DFT results

gaseous NiCl2, 10 Pa in a N2 background of 100 Pa by unimolecular rate theory on r²SCAN-D4//PBE0-D3(BJ) (remark: the same calculation in ωB97M-V missed its lab check on main-group rates; the vapour is mostly oligomers, which may decompose faster; faster routes may be missing) → decadic logarithm of the maximum total rate of single-step unimolecular decomposition via monomers in s⁻¹ at 100 °C -49.0, decadic logarithm of the maximum total rate of single-step unimolecular decomposition via monomers in s⁻¹ at 200 °C -35.1, decadic logarithm of the maximum total rate of single-step unimolecular decomposition via monomers in s⁻¹ at 300 °C -26.2, decadic logarithm of the maximum total rate of single-step unimolecular decomposition via monomers in s⁻¹ at 400 °C -20.6
alpha-quartz SiO2 (P3221), B on Si's site next to interstitial F, charge -1, spin 1/2, about C1 symmetry by HSE06 → total spin population on the B atoms 0.00 electrons, total spin population on the F atoms 0.00 electrons, total spin population on the O atoms 1.02 electrons, total spin population on the Si atoms -0.03 electrons
H-capped Si(110) with H bonded 1:1 to the top-layer Si atoms, O atom (in C5H9O2; bonded to C, and to Si of the surface; accepting an H bond from O) of reacted acetylacetone (enol) (turned into C5H9O2 (with H from the slab, on Si)), adsorption density 0.80 nm⁻² by PBEsol ΔSCF on r²SCAN+rVV10 geometries (remark: not checked against measurements; other products may be lower) → O 1s binding energy shift relative to O bonded to C in gas-phase acetylacetone -1.05 eV
AlCl3 adsorbed on the clean p(2×2) Si0.5Ge0.5(100) surface with buckled dimers, adsorbed without dissociation, 0.82/nm² by ωB97M-V//r²SCAN+rVV10 (remark: the same calculation in r2SCAN+rVV10 missed its lab check; one random arrangement of the alloy) → adsorption energy relative to ½ Al2Cl6 -1.49 eV
the reaction Ti(NH)I* + H* → Ti(NH)* + HI* on N/Ti-terminated TiN(100) by RPBE//rev-vdW-DF2 (remark: no saddle, and the path may rise further; the top lies below the separated reactants or products) → maximum energy along the proposed reaction path, relative to the separately adsorbed reactants 2.44 eV
NiCp adsorbed on Ni/Si-terminated NiSi(111) by optB88-vdW//rev-vdW-DF2 (remark: the same calculation in rev-vdW-DF2 missed its lab check) → formation energy, ΔE_form, using solid Ni, CH4 gas and H2 gas as references 4.07 eV
HfO2/nitrided SiO2 on Si(001), Si dangling bond (backed by three Si) (charge 0; spin moment 1 μB; 1.1 Å into the Si from the Si/SiO2 interface at the channel's upper face; nearest its centre are Si at 0.0 Å, Si at 2.3 Å and Si at 2.3 Å) in a stack by PBEsol on HSE06 geometries (remark: atoms' shifts narrowly missed their lab check; one small model of the interface) → defect-induced ΔE_B(Si 2p) (initial state, one atom 3.2 Å from the defect center, lower of 2 distinct values there) 0.00 eV, initial-state contribution to the defect-induced Si 2p binding-energy shift ΔE_B of an individual atom 3.2 Å from the defect center (algebraically higher of 2 distinct shifts at that distance) 0.10 eV, defect-induced Si 2p core-level binding-energy shift without final-state effects, for an individual atom 3.4 Å from the defect centre -0.05 eV, mean initial-state Si 2p core-level shift (CLS) in binding energy due to the defect for 2 atoms at 3.7 Å from its centre -0.01 eV, mean initial-state Si 2p core-level shift (CLS) in binding energy due to the defect for 3 atoms at 3.8 Å from its centre 0.02 eV, defect-induced O 1s core-level binding-energy shift without final-state effects, for an individual atom 3.9 Å from the defect centre -0.02 eV
tetragonal As2Cu2Sr (I4/mmm), DFT-r2SCAN optimised crystal structure by HSE06 → (ρ₀λ)_a, constant mean free path 21.2 ×10⁻¹⁶ Ω m², ρ₀λ product along c (constant mean free path approximation) 31.8 ×10⁻¹⁶ Ω m², constant-mean-free-path ρλ (harmonic mean over the three principal axes) 23.8 ×10⁻¹⁶ Ω m²